Calculated properties

Compound, Symmetry, Theory, Single-crystal elastic constant C11 [GPa], Single-crystal elastic constant C12 [GPa], Single-crystal elastic constant C13 [GPa], Single-crystal elastic constant C22 [GPa], Single-crystal elastic constant C23 [GPa], Single-crystal elastic constant C33 [GPa]
Ca-Au-In compound Ca2AuIn3, Pmm2, r²SCAN, 57.4, 22.6, 19.2, 121, 44.4, 127